Computed values

compound  space group  functional  result
K2LiInBr2Cl4  P1  PBEsol  Debye temperature from elastic wave velocities 147.0 K
Be2Zn2Se3Te  R3m  HSE06  computed electronic band gap 1.90 eV
orthorhombic Lu<sub>2</sub>Pt<sub>2</sub>Al  Immm  WC  DOS within ~0.2 eV of E<sub>F</sub> 0.628 states/eV per atom
CaAg2GaGe  I4mm  PBEsol  DOS within ~0.2 eV of E<sub>F</sub> 0.427 states/eV per atom; arithmetic mean of the Voigt and Reuss shear moduli 23.52 GPa; E<sub>VRH</sub> 63.80 GPa; second-order elastic constant C<sub>11</sub> 106.1 GPa; second-order elastic constant C<sub>12</sub> 38.59 GPa; second-order elastic constant C<sub>13</sub> 69.40 GPa
orthorhombic Al<sub>3</sub>B<sub>2</sub>As<sub>5</sub>  Imm2  r2SCAN  heat of formation -0.26 eV/atom
Mg3PtZn2  P4/mmm  HISS  computed electronic band gap 0.00 eV
MgYPdAu  F-43m  sX-LDA  DOS within ~0.2 eV of E<sub>F</sub> 0.568 states/eV per atom; average electron speed at the Fermi level 6.907 10⁵ m/s
trigonal Pb<sub>3</sub>Hg<sub>2</sub>ZnS<sub>6</sub>  P3m1  r2SCAN  heat of formation -0.43 eV/atom